Computed values

At the LC-ωPBE-D3(BJ)/SMD//B3LYP-D4 level, Si–O bond scission in SiF3-OSi(OH)3, a molecular model of SiO2, via acidic hydrolysis with H3O⁺ in water (no further explicit waters, etchant at 1 mol/L, associative path) (remark: this method missed its lab check; with so few waters the barrier may be far off) shows a free energy of activation ΔG_act (25 °C, max. rise from reactants or any prior minimum) of 113.1 kJ mol⁻¹ and a log₁₀(k_TST/s⁻¹) per bond (25 °C, [etchant] = 1 M) of -7.0.

According to LC-ωPBE-D3(BJ)/SMD//B3LYP-D4, wet-chemical oxidation of the Ge-H bond in Ge(GeH3)2(OH)-H (cluster model for Ge) with an aqueous H2O2 solution (3 further explicit waters, etchant at 1 mol/L, an alternative to the lowest path found, multistep oxidation) (remark: this method missed its lab check; ωB97M-V's barriers for Ge and SiGe are far above those from measured etch rates) has a free energy of activation ΔG_act (25 °C, max. rise from reactants or any prior minimum) of 179.4 kJ mol⁻¹.

According to PBE0-D3(BJ)/SMD//B3LYP-D4, the cleavage of the V–O bond by aqueous F⁻ in the VO(OH)2-OVO(OH)2 cluster model of V2O5 (3 further explicit waters, etchant at 1 mol/L, an alternative to the lowest path found, a path on which the metal first binds the new group) (remark: this method missed its lab check; a structure keeps a stray imaginary mode; the metal has fewer neighbors than in many solids, so may react far more easily than its film; the metal may hold too few waters; ωB97M-V's barriers on metals are below measured ones; forms with a further bridge, which can be much lower, were left out) has a free energy of activation ΔG_act (25 °C, max. rise from reactants or any prior minimum) of 56.0 kJ mol⁻¹.

According to PBE0-D3(BJ)/SMD//B3LYP-D4, the aqueous cleavage of the Si-O bond of Si(OH)F2-OH by H2F3⁻ (3 further explicit waters, etchant at 1 mol/L, an alternative to the lowest path found, associative path) (remark: this method missed its lab check) has a free energy of activation ΔG_act (25 °C, max. rise from reactants or any prior minimum) of 40.5 kJ mol⁻¹.

At the DLPNO-CCSD(T)/CBS//B3LYP-D4 plus ωB97M-V/SMD solvation level, Si–N bond cleavage by aqueous OH⁻ in the silicon nitride cluster model SiF3-NHSiH3 (2 further explicit waters, etchant at 1 mol/L, an alternative to the lowest path found, associative path) (remark: this method missed its lab check; ωB97M-V's Si-N barriers are far below those from measured etch rates) shows a free energy of activation ΔG_act (25 °C, max. rise from reactants or any prior minimum) of 69.9 kJ mol⁻¹.

According to ωB97M-V/SMD//B3LYP-D4, rupture of the silicon–carbon bond of the low-k organosilicate model compound Si(CH3)(OH)2-CH3 by the F⁻ anion in an aqueous medium (3 further explicit waters, etchant at 1 mol/L, associative path) (remark: this method missed its lab check) has a free energy of activation ΔG_act (25 °C, max. rise from reactants or any prior minimum) of 166.8 kJ mol⁻¹, a log₁₀(k_TST/s⁻¹) per bond (25 °C, [etchant] = 1 M) of -16.4 and a log10 of the bimolecular Eyring rate constant per bond (L mol⁻¹ s⁻¹, 25 °C, dilute limit) of -16.4.

According to r²SCAN-D4/SMD//B3LYP-D4, the reaction in which HO2⁻ in water oxidizes the silicon–silicon bond of the Si model cluster SiH2(SiH3)-SiH3 (6 further explicit waters, etchant at 1 mol/L, multistep oxidation) (remark: this method missed its lab check) has a free energy of activation ΔG_act (25 °C, max. rise from reactants or any prior minimum) of 34.9 kJ mol⁻¹ and a log₁₀(k_TST/s⁻¹) per bond (25 °C, [etchant] = 1 M) of 6.7.

According to PBE0-D3(BJ)/SMD//B3LYP-D4, the reaction of Si(OSiH3)3–OH (model compound for SiO2) with H3PO4 and the H3O⁺ ion that cleaves the Si–O linkage in water (3 further explicit waters, etchant at 1 mol/L, its parts already together, associative path) (remark: this method missed its lab check) has a free energy of activation ΔG_act (25 °C, max. rise from reactants or any prior minimum) of 68.1 kJ mol⁻¹ and a base-10 logarithm of the per-bond Eyring rate in s⁻¹ at 25 °C and a pre-associated etchant concentration of 1 mol L⁻¹ of 0.9.

According to PBE0-D3(BJ)/SMD//B3LYP-D4, the aqueous cleavage of the Ge-O bond of Ge(GeH3)(OH)2-OGeH3 (a cluster model of germanium's native oxide) by HF (3 further explicit waters, etchant at 1 mol/L, an alternative to the lowest path found, associative path) (remark: this method missed its lab check) has a free energy of activation ΔG_act (25 °C, max. rise from reactants or any prior minimum) of 58.0 kJ mol⁻¹.

At the ωB97M-V/SMD//B3LYP-D4 level, the aqueous SiF3-OSiH3 + OH⁻ reaction (Si–O cleavage, SiO2 cluster model) (2 further explicit waters, etchant at 1 mol/L, an alternative to the lowest path found, associative path) (remark: this method missed its lab check; rough, as a constrained structure stands in for a saddle) shows a free energy of activation ΔG_act (25 °C, max. rise from reactants or any prior minimum) of 80.2 kJ mol⁻¹.

At the r²SCAN-D4/SMD//B3LYP-D4 level, the aqueous cleavage of the Si-O bond of Si-OH at a corner of the cube Si8O12, whose other corners bear H (a cluster model of SiO2) by HF (3 further explicit waters, etchant at 1 mol/L, an alternative to the lowest path found, associative path) (remark: this method missed its lab check) shows a free energy of activation ΔG_act (25 °C, max. rise from reactants or any prior minimum) of 56.7 kJ mol⁻¹.

According to r²SCAN-D4/SMD//B3LYP-D4, the aqueous oxidation of the Si-C bond of SiF3-CH2SiH3 (a cluster model of SiC or SiCO) by peracetic acid (3 further explicit waters, etchant at 1 mol/L, multistep oxidation) (remark: this method missed its lab check) has a free energy of activation ΔG_act (25 °C, max. rise from reactants or any prior minimum) of 74.7 kJ mol⁻¹ and a log₁₀(k_TST/s⁻¹) per bond (25 °C, [etchant] = 1 M) of -0.3.

According to r²SCAN-D4/SMD//B3LYP-D4, the aqueous Sc(OH)F(H2O)-NHSc(OH)2(H2O) + HCl reaction (Sc–N cleavage, ScN cluster model) (3 further explicit waters, etchant at 1 mol/L, its parts already together, a path on which the metal first binds the new group) (remark: this method missed its lab check; the metal has fewer neighbors than in many solids, so may react far more easily than its film; the metal may hold too few waters; ωB97M-V's barriers on metals are below measured ones; forms with a further bridge, which can be much lower, were left out) has a free energy of activation ΔG_act (25 °C, max. rise from reactants or any prior minimum) of 44.6 kJ mol⁻¹ and a base-10 logarithm of the per-bond Eyring rate in s⁻¹ at 25 °C and a pre-associated etchant concentration of 1 mol L⁻¹ of 5.0.

At the PBE0-D3(BJ)/SMD//B3LYP-D4 level, the aqueous cleavage of the Si-Si bond of SiF-Si at a corner of a ten-atom cage cut from silicon and capped with H, as on a (111) face (a cluster model of silicon) by acid hydrolysis with H3O⁺ (3 further explicit waters, etchant at 1 mol/L, associative path) (remark: this method missed its lab check; rough, as its top isn't a saddle; a lower path may exist; probably too high, as the hydronium must stay beside the bond) shows a free energy of activation ΔG_act (25 °C, max. rise from reactants or any prior minimum) of 165.9 kJ mol⁻¹ and a log₁₀(k_TST/s⁻¹) per bond (25 °C, [etchant] = 1 M) of -16.3.

At the ωB97M-V/C-PCM//B3LYP-D4 level, aqueous-phase HF2⁻ attack cleaving the Zr–N linkage of the ZrF3-NHZr(OH)3 cluster representing an oxidized zirconium nitride surface (3 further explicit waters, etchant at 1 mol/L, a path on which the metal first binds the new group) (remark: this method missed its lab check; the metal has fewer neighbors than in many solids, so may react far more easily than its film; the metal may hold too few waters; ωB97M-V's barriers on metals are below measured ones; forms with a further bridge, which can be much lower, were left out) shows a free energy of activation ΔG_act (25 °C, max. rise from reactants or any prior minimum) of 58.3 kJ mol⁻¹ and a log₁₀(k_TST/s⁻¹) per bond (25 °C, [etchant] = 1 M) of 2.6.

According to ωB97M-V/C-PCM//B3LYP-D4, Si–N bond cleavage by H3PO4 together with H3O⁺ in the silicon nitride cluster model Si(NH2)3-NH2 in aqueous solution (3 further explicit waters, etchant at 1 mol/L, its parts already together, associative path) (remark: this method missed its lab check; ωB97M-V's Si-N barriers are far below those from measured etch rates) has a free energy of activation ΔG_act (25 °C, max. rise from reactants or any prior minimum) of 72.6 kJ mol⁻¹ and a base-10 logarithm of the per-bond Eyring rate in s⁻¹ at 25 °C and a pre-associated etchant concentration of 1 mol L⁻¹ of 0.1.

According to PBE0-D3(BJ)/SMD//B3LYP-D4, Si–F bond cleavage in Si(OH)3-F by OH⁻ in aqueous solution (1 further explicit water, etchant at 1 mol/L, associative path) (remark: this method missed its lab check; with so few waters the barrier may be far off) has a free energy of activation ΔG_act (25 °C, max. rise from reactants or any prior minimum) of 48.4 kJ mol⁻¹ and a log₁₀(k_TST/s⁻¹) per bond (25 °C, [etchant] = 1 M) of 4.3.

According to ωB97M-V/SMD//B3LYP-D4, the aqueous cleavage of the Si-H bond of Si(SiH3)2F-H (a cluster model of silicon) by water (helped by H3PO4) (3 further explicit waters, etchant at 1 mol/L, associative path) (remark: this method missed its lab check) has a free energy of activation ΔG_act (25 °C, max. rise from reactants or any prior minimum) of 86.6 kJ mol⁻¹, a log₁₀(k_TST/s⁻¹) per bond (25 °C, [etchant] = 1 M) of -2.4 and a log10 of the bimolecular Eyring rate constant per bond (L mol⁻¹ s⁻¹, 25 °C, dilute limit) of -2.4.

According to PBE0-D3(BJ)/SMD//B3LYP-D4, In–P bond scission in In(OH)2(H2O)-PH2, a molecular model of InP, via acidic hydrolysis with H3O⁺ in water (6 further explicit waters, etchant at 1 mol/L, hydrolysis) (remark: this method missed its lab check; the metal has fewer neighbors than in many solids, so may react far more easily than its film; the metal may hold too few waters; ωB97M-V's barriers on metals are below measured ones) has a free energy of activation ΔG_act (25 °C, max. rise from reactants or any prior minimum) of 67.4 kJ mol⁻¹ and a log₁₀(k_TST/s⁻¹) per bond (25 °C, [etchant] = 1 M) of 1.0.

At the ωB97M-V/C-PCM//B3LYP-D4 level, the InCl2(H2O)-AsH2 + Br2 reaction in water (In–As bond oxidation, cluster model of InAs) (3 further explicit waters, etchant at 1 mol/L, an alternative to the lowest path found, multistep oxidation) (remark: this method missed its lab check; rough, as a constrained structure stands in for a saddle; the metal has fewer neighbors than in many solids, so may react far more easily than its film; the metal may hold too few waters; ωB97M-V's barriers on metals are below measured ones) shows a free energy of activation ΔG_act (25 °C, max. rise from reactants or any prior minimum) of 17.4 kJ mol⁻¹.

According to ωB97M-V/SMD//B3LYP-D4, the aqueous Si-Si bond oxidation reaction Si(SiH3)2(OH)-SiH3 + H2O2 (cluster model of silicon) (4 further explicit waters, etchant at 1 mol/L, multistep oxidation) (remark: this method missed its lab check) has a free energy of activation ΔG_act (25 °C, max. rise from reactants or any prior minimum) of 92.0 kJ mol⁻¹, a log₁₀(k_TST/s⁻¹) per bond (25 °C, [etchant] = 1 M) of -3.3 and a log10 of the bimolecular Eyring rate constant per bond (L mol⁻¹ s⁻¹, 25 °C, dilute limit) of -3.3.

According to LC-ωPBE-D3(BJ)/SMD//B3LYP-D4, the oxidation of the Si–H bond in the silicon cluster model SiH(SiH3)2–H by HO2⁻ in aqueous solution (no further explicit waters, etchant at 1 mol/L, multistep oxidation) (remark: this method missed its lab check; with so few waters the barrier may be far off) has a free energy of activation ΔG_act (25 °C, max. rise from reactants or any prior minimum) of 78.5 kJ mol⁻¹ and a log₁₀(k_TST/s⁻¹) per bond (25 °C, [etchant] = 1 M) of -1.0.

According to ωB97M-V/C-PCM//B3LYP-D4, the HF-assisted oxidation by H2O2 in water of the Ge-Si bond in a Ge(OH)3-SiH3 cluster representing SiGe (3 further explicit waters, etchant at 1 mol/L, its parts already together, multistep oxidation) (remark: this method missed its lab check; ωB97M-V's barriers for Ge and SiGe are far above those from measured etch rates) has a free energy of activation ΔG_act (25 °C, max. rise from reactants or any prior minimum) of 89.0 kJ mol⁻¹ and a base-10 logarithm of the per-bond Eyring rate in s⁻¹ at 25 °C and a pre-associated etchant concentration of 1 mol L⁻¹ of -2.8.

At the r²SCAN-D4/SMD//B3LYP-D4 level, the aqueous cleavage of the Si-O bond of Si(OH)2-O in the ring Si(OH)2O(SiH2O) (a cluster model of strained SiO2) by F⁻ with NH4⁺ (3 further explicit waters, etchant at 1 mol/L, its parts already together, associative path) (remark: this method missed its lab check) shows a free energy of activation ΔG_act (25 °C, max. rise from reactants or any prior minimum) of 13.5 kJ mol⁻¹ and a base-10 logarithm of the per-bond Eyring rate in s⁻¹ at 25 °C and a pre-associated etchant concentration of 1 mol L⁻¹ of 10.4.

According to PBE0-D3(BJ)/SMD//B3LYP-D4, the aqueous Zr(OH)3-OZr(OH)3 + HF2⁻ reaction (Zr–O cleavage, ZrO2 cluster model) (2 further explicit waters, etchant at 1 mol/L, an alternative to the lowest path found, a path on which the metal first binds the new group) (remark: this method missed its lab check; the metal has fewer neighbors than in many solids, so may react far more easily than its film; the metal may hold too few waters; ωB97M-V's barriers on metals are below measured ones; forms with a further bridge, which can be much lower, were left out) has a free energy of activation ΔG_act (25 °C, max. rise from reactants or any prior minimum) of 59.4 kJ mol⁻¹.

According to PBE0-D3(BJ)/SMD//B3LYP-D4, the aqueous cleavage of the Si-O bond of Si(CH3)2(OH)-OH (a cluster model of a low-k organosilicate) by OH⁻ (3 further explicit waters, etchant at 1 mol/L, associative path) (remark: this method missed its lab check) has a free energy of activation ΔG_act (25 °C, max. rise from reactants or any prior minimum) of 67.9 kJ mol⁻¹ and a log₁₀(k_TST/s⁻¹) per bond (25 °C, [etchant] = 1 M) of 0.9.

According to ωB97M-V/SMD//B3LYP-D4, Si–Si scission by aqueous NH4⁺/HF2⁻ in SiH(SiH3)(OH)-SiH3 (Si cluster model) (3 further explicit waters, etchant at 1 mol/L, its parts already together, an alternative to the lowest path found, associative path) (remark: this method missed its lab check) has a free energy of activation ΔG_act (25 °C, max. rise from reactants or any prior minimum) of 77.7 kJ mol⁻¹.

According to LC-ωPBE-D3(BJ)/SMD//B3LYP-D4, the aqueous cleavage of the Si-C bond of SiF3-CH=CH2 (a cluster model of a low-k film, as made or after a plasma) by water (3 further explicit waters, in pure water, associative path) (remark: this method missed its lab check) has a free energy of activation ΔG_act (25 °C, max. rise from reactants or any prior minimum) of 114.8 kJ mol⁻¹ and a base-10 logarithm of the per-bond Eyring rate (s⁻¹) in neat water at 25 °C of -7.3.

According to ωB97M-V/C-PCM//B3LYP-D4, the aqueous cleavage of the Si-N bond of Si(OH)3-NHSiH3 (a cluster model of silicon nitride) by F⁻ (2 further explicit waters, etchant at 1 mol/L, an alternative to the lowest path found, associative path) (remark: this method missed its lab check; ωB97M-V's Si-N barriers are far below those from measured etch rates) has a free energy of activation ΔG_act (25 °C, max. rise from reactants or any prior minimum) of 61.1 kJ mol⁻¹.

According to PBE0-D3(BJ)/SMD//B3LYP-D4, the splitting in aqueous solution, by the F⁻ anion with the NH4⁺ cation, of the Si–N bond in the Si(NHSiH3)2(NH2)-NHSiH3 cluster used to model silicon nitride (3 further explicit waters, etchant at 1 mol/L, its parts already together, an alternative to the lowest path found, associative path) (remark: this method missed its lab check; ωB97M-V's Si-N barriers are far below those from measured etch rates) has a free energy of activation ΔG_act (25 °C, max. rise from reactants or any prior minimum) of 49.7 kJ mol⁻¹.

At the PBE0-D3(BJ)/SMD//B3LYP-D4 level, the breaking of the silicon-silicon bond in SiH2(SiH3)-SiH3 (a molecular model of silicon) by the F⁻ ion in water (4 further explicit waters, etchant at 1 mol/L, an alternative to the lowest path found, associative path) (remark: this method missed its lab check) shows a free energy of activation ΔG_act (25 °C, max. rise from reactants or any prior minimum) of 119.9 kJ mol⁻¹.

According to r²SCAN-D4/SMD//B3LYP-D4, the aqueous cleavage of the Si-O bond of Si(OH)2-O in the ring Si(OH)2O(SiH2O)2 (a cluster model of strained SiO2) by H2PO4⁻ (3 further explicit waters, etchant at 1 mol/L, associative path) (remark: this method missed its lab check) has a free energy of activation ΔG_act (25 °C, max. rise from reactants or any prior minimum) of 50.3 kJ mol⁻¹ and a log₁₀(k_TST/s⁻¹) per bond (25 °C, [etchant] = 1 M) of 4.0.